PET-OMAD-S (machine-learned potential) predicts that the indium aluminum phosphide InAl3P4 [Cm, #8] has a cell volume per atom of 21.6 Å³/atom.